MgHgSeTe [R3m, No. 160], uniaxial strain ∥ [1-100]: -3% / r²SCAN / V/N: 30.7 Å^3/atom
ordered PbS0.25Se0.75 [Pm, No. 6], under an applied pressure of 2 GPa / rev-vdW-DF2 / lattice parameter a: 4.230 Å / lattice constant b: 4.353 Å / c-axis lattice parameter: 11.77 Å / ρ: 8.415 g/cm³ / nearest-neighbor distance averaged over all atoms: 2.835 Å / mean distance between the lead site and the 3 closest atoms: 2.909 Å
InCuF2Cl2 [P4mm, No. 99] / GGA-PBE / D(E) averaged from about 0.2 eV below to about 0.2 eV above EF: 0.224 states/eV per atom
ordered WS1.5Se0.5 [Cm, No. 8], +2% biaxial (100) strain at constant perpendicular cell length / r²SCAN / computed band gap Eg: 0.88 eV